DFT results

Q: What does r2SCAN molecular dynamics give for the recoil ejection of N from the surface of GaN(10-10) surface without adsorbates (kick along the outward normal to the N atom, which has 4 N-Ga bonds to the surface and lies 0.91 Å below the highest atom, 0.99 nm² cell at 0 K, one trajectory after a recoil of 9.16 eV)?
A: The normal component of the N kinetic energy after 55.15 fs is 0.68 eV, the normal component of the N kinetic energy after 74.76 fs is 0.42 eV and the normal component of the N kinetic energy after 97.22 fs is 0.28 eV.